First-principles data

At the hybrid DFT (HSE06) level, a N–Y defect pair ($\mathrm{N_{O}}$–$\mathrm{Y_{Hf}}$) in monoclinic hafnia (space group P2$_1$/c, #14) (charge +3, spin 1/2, on the O site with 3 Hf at a mean 2.08 Å, about C1 symmetry, nucleus: O with 1 N at 1.34 Å, 2 Hf at 2.20 to 2.49 Å and 1 Y at 2.30 Å, 1.34 Å from the atom with the most spin) shows a smallest-magnitude principal value of the ¹⁷O hyperfine tensor of 10.6 MHz, a ¹⁷O HFC principal value A$_{ii}$ (second largest in magnitude) of 13.1 MHz, a principal component of A(¹⁷O) with the largest absolute value of -78.1 MHz and a core contribution to the ¹⁷O Fermi contact term of 22.7 MHz.